Calculated properties

Calculations on EuPd3 (space group Pm-3m) with HSEsol yield a theoretical band gap of 0.00 eV.